Computed values

Crystal, Symmetry, Case, Method, Volume change on inserting one Ag atom [Å³], Δμ_tot of the cell upon incorporation of a single Ag atom [μB]
LuMoP3O12, R-3, interstitial silver, r2SCAN, 7.4, 1